crystal; system; functional; remark; result
SiMe3(NMe2) adsorbed on bare monoclinic HfO2(-111); coverage 0.76 per nm², intact; RPA@PBEsol//r2SCAN+rVV10; not checked against measurements; adsorption energy (negative if bound) -1.18 eV
SiMe3(OEt) adsorbed on hydroxylated anatase TiO2(001), with 4.7 terminal OH per nm²; coverage 0.78 per nm², intact; r2SCAN+rVV10; the real surface's reconstruction is left out; "net Bader charge on the adsorbate 0.06 e; vacuum level shift on adsorption -0.49 eV"
amorphous InGaZnO4 generated with a cooling rate of 270 K/ps; "O atom (bonded to 2 In, 1 Ga and 1 Zn; 2.51 Å from the defect) at interstitial H (charge -1; as a hydroxyl; nearest metals Ga at 2.4 Å, In at 2.6 Å, In at 2.6 Å, Zn at 3.0 Å and Ga at 3.2 Å)"; r2SCAN meta-GGA; "not checked against measurements; a learned potential made the glass; it may ionize in a larger cell; metals trap two of the electrons, and in HSE06 such forms are almost never as stable as charge +1; includes a lasting rearrangement of the glass; without the cell's charged background, about 0.2 eV higher per unit of positive charge; with the core hole its sign may differ"; "initial-state O 1s binding-energy shift (relative to its element's mean in the defect-free film) -0.08 eV; initial-state O 1s binding-energy shift (relative to the same atom without the defect) -0.02 eV"
NH* dissociation into H* and N* on Mo(110) with 12.5 preadsorbed NH per nm²; 1.12 nm² cell; rev-vdW-DF2; this method missed its lab check on clean surfaces' barriers; "reverse activation barrier from the separately adsorbed products 1.56 eV; energy of the transition state less that on the clean surface, both relative to the gas 1.08 eV"